We ran DFT-HSE06 on the (10-11) surface of Sn<sub>4</sub>Ir<sub>3</sub> [R-3m] (slab thickness = 10.7 Å) (remark: doubtful: it includes the strain energy of another functional's geometry) and found that its surface energy is 1.14 J/m².

We ran DFT-PBEsol on GaNaSe<sub>2</sub> [I-42d] and found that its formation energy is -0.83 eV per atom.

When Mo<sub>5</sub>Nb [C2/m] is calculated with DFT-HSE06, the calculated band gap is 0.00 eV.

We ran DFT (LDA) on the (001) surface of SnSrRb<sub>2</sub>Te<sub>4</sub> [I-42m] (slab thickness = 11.9 Å) and found that its electron affinity is 4.34 eV.

We ran v2-sregTM on Cr<sub>2</sub>CuTe<sub>4</sub> [I4<sub>1</sub>/amd] and found that its density of states within about 0.4 eV of the Fermi level is 0.298 states/eV per atom, its spin polarisation near the Fermi level is 33.32 % and its largest spin moment on one atom is 3.007 μB. Measurements on Cr2CuTe4 (spinel, Fd-3m) find an ordered moment of 1.982 μB (for Cr, 298 K, B site).

We ran PBEsol+D3 on Bi2IBr5 [P1] (remark: doubtful: it includes the strain energy of another functional's geometry) and found that its energy of mixing from BiBr3 and BiI3 in the R-3 structure is 3.202 meV/atom.

When NiAs-type aluminium arsenide [P6<sub>3</sub>/mmc] is calculated with DFT-r2SCAN (remark: doubtful), the density of states within about 0.4 eV of the Fermi level is 0.181 states/eV per atom.

When a neutral Hf vacancy (next to 8 Fe) in Hf3Fe2Ni [P4/mmm] (24-atom cell) is calculated with DFT-PBEsol, the density of states within about 0.4 eV of the Fermi level is 0.742 states/eV per atom.